We ran vdW-DF2 on a Co substitutional on Ge in zinc metagermanate [Pnma] (1 in 8) and found that its net spin moment of the cell is 0.997 μB and its largest spin moment on one atom is 0.609 μB.

We ran LDA on the neutral Te self-interstitial in BaCuCrTe₃ [P2₁/m] (24-atom cell) and found that its net spin moment of the cell is 12 μB and its largest spin moment on one atom is 3.152 μB.